formula; theory; result
As (0001) [R-3m] on top of SrF2 (111) [Fm-3m]; r²SCAN+rVV10; "shortest film–substrate distance 3.13 Å; interface dipole potential step ΔV 0.00329 eV"
NiAl (110) [Pm-3m] on top of SrAu2O4 (110) [I41/a]; r²SCAN+rVV10; "shortest film–substrate distance 1.73 Å; interface dipole potential step ΔV -0.252 eV"
Nb5Se4 (110) [I4/m] on top of CaF2 (111) [Fm-3m], fit 2; r²SCAN+rVV10; "shortest film–substrate distance 2.15 Å; interface dipole potential step ΔV 1.02 eV"
Ta4AlC3 (0001) [P63/mmc] on top of Cu2O (111) [Pn-3m]; r²SCAN+rVV10; "shortest film–substrate distance 2.01 Å; interface dipole potential step ΔV 0.543 eV"
Pt3Si (10-1) [C2/m] on top of P (010) [Cmce]; r²SCAN+rVV10; "shortest film–substrate distance 2.26 Å; interface dipole potential step ΔV 0.767 eV"
Ni3Se2 (10-11) [R32] on top of ZrO2 (001) [P42/nmc]; r²SCAN+rVV10; "shortest film–substrate distance 1.97 Å; interface dipole potential step ΔV 0.140 eV"
C (110) [Fd-3m] on top of CsBr (110) [Pm-3m]; r²SCAN+rVV10; shortest film–substrate distance 3.28 Å
Nb2AlC (0001) [P63/mmc] on top of KMgF3 (100) [Pm-3m]; r²SCAN+rVV10; "shortest film–substrate distance 2.39 Å; interface dipole potential step ΔV 2.32 eV"